DFT results

Q: What does DFT-PBEsol give for NiPt in C2/m, monoclinic?
A: The atomic volume is 13.0 Å³ per atom.

Task: estimate the rMS-RPBEl result for Mo2RhNi in P4/mmm, tetragonal.
Answer: atomic volume 13.7 Å³ per atom